First-principles data

With r2SCAN, we obtain for Al<sub>4</sub>As<sub>3</sub>Sb (P-4m2, #115) a bulk elastic modulus of 70 GPa.
With MACE-MPA-0 (machine-learned potential), we obtain for BaVO3 (P21/m) a bulk elastic modulus of 56 GPa.